Simulation summary

Within DFT (r2SCAN), InTlFr2Cl6 (No. 225) (remark: without LO-TO splitting) is found to have a highest optical phonon frequency at Γ of 281 cm^-1.

TaN (Pm-3m) (on the lattice of WN) was studied in SCAN, where its density of electronic states g(E) within roughly 0.2 eV on either side of the Fermi level equals 0.641 states/eV per atom.

Within PET-OMAD-S (machine-learned potential), Cd2HgS2Se (No. 160) is found to have a GH of 15.34 GPa, an E_VRH of 42.16 GPa, a C11 of 77.49 GPa, a C12 of 47.35 GPa, a C13 of 41.46 GPa and a C33 of 88.00 GPa.

Within N12, YLiRb2I6 (No. 225) is found to have a volume per atom of 41.8 A^3/atom.

As4Se4Br3Cl (No. 8) was studied in r2SCAN+D3(BJ), where its calculated energy gap equals 1.22 eV.

Within r2SCAN+rVV10, RhCoAl2 (Fm-3m) is found to have a density of electronic states g(E) within roughly 0.2 eV on either side of the Fermi level of 0.332 states/eV per atom and a Fermi-surface average of vF of 4.061 10⁵ m/s.

silver gallium ditelluride (No. 122) (uniaxial strain ε = -1.5% along [110]) was studied in GW (G₀W₀@HSE06), where its calculated energy gap equals 1.44 eV. As measured, unstrained AgGaTe2 (chalcopyrite, I-42d) has a band gap of 1.32 eV (300 K).

epsilon-NiIn (P6/mmm) was studied in DFT (r2SCAN) (remark: without LO-TO splitting), where its highest optical phonon frequency at Γ equals 244 cm^-1.

TiHfOS (No. 160) was studied in DFT-PBEsol, where its heat of formation equals -1.91 eV atom⁻¹.

tetragonal Heusler FeRh2Sb was studied in WC, where its density of electronic states g(E) within roughly 0.2 eV on either side of the Fermi level equals 0.804 states/eV per atom, its Fermi-surface average of vF equals 2.976 10⁵ m/s, its electron spin polarization in an energy window around EF equals -54.84 % and its maximum local spin moment equals 2.901 Bohr magnetons.

Nb2CSb MAX phase was studied in DFT-PBEsol, where its density of electronic states g(E) within roughly 0.2 eV on either side of the Fermi level equals 0.562 states/eV per atom, its GH equals 83.88 GPa, its E_VRH equals 219.4 GPa, its C11 equals 270.4 GPa, its C12 equals 129.8 GPa and its C13 equals 157.7 GPa.

RuV5 (No. 65) (-0.75% (100) biaxial strain) was studied in DFT (r2SCAN), where its maximum distance from V to its first-shell neighbors equals 2.987 Å and its strain component in the direction normal to (100) equals 0.911 %.

Ca2SSe (No. 166) (+0.75% (0001) biaxial strain) was studied in r2SCANh, where its calculated energy gap equals 3.23 eV.

MgPd2In (Fm-3m) was studied in DFT-PBEsol, where its density of electronic states g(E) within roughly 0.2 eV on either side of the Fermi level equals 0.379 states/eV per atom and its Fermi-surface average of vF equals 9.523 10⁵ m/s.

Within HSEsol, IrMo (No. 123) is found to have a calculated energy gap of 0.00 eV. As measured, IrMo (Pmma) has a band gap of 0 eV (a metal, no gap).

Nb6AlSn (Pm-3) was studied in DFT (r2SCAN), where its density ρ equals 8.094 g/cm^3, its average nearest-neighbor distance equals 2.630 Å, its unit-cell parameter a equals 5.245 Å and its average Al-site bond length (12 nearest neighbors) equals 2.911 Å.